[DFT (PBE)] tetragonal ordered LiTa₀.₅Nb₀.₅O₃ [P4/m] (remark: doubtful): orientationally averaged effective hole mass (harmonic average) = 1.802 m₀
[GLLB-SC] CdZnTe2 [R3m], +3.38% shear strain between [1-100] and [11-20]: orientationally averaged effective hole mass (harmonic average) = 0.225 m₀